Calculated properties

compound	symmetry	case	method	remark	energy relative to the Pmm2 order with 60% unlike pairs [meV/atom]
AlGaInN₃	P4̄m2	Pmm2-type order, 40% pairs of dissimilar atoms	r2SCAN	doubtful: a label or description may not fit the structure that was computed	3.915